Q: What does HSE06 hybrid DFT give for Al3P2As in P3m1, No. 156?
A: The theoretical band gap is 2.04 eV.

Task: estimate the B1WC result for Bi2InO4F in C2/m, No. 12.
Answer: theoretical band gap 3.37 eV

Q: What does WC give for Rb2LiAlCl6 in Fm-3m, No. 225?
A: The theoretical band gap is 4.00 eV.

Task: estimate the PBEsol+D3(BJ) result for BeZn2SeTe2 in P6_3mc, No. 186 (on the lattice of BeZn2STe2).
Answer: theoretical band gap 0.91 eV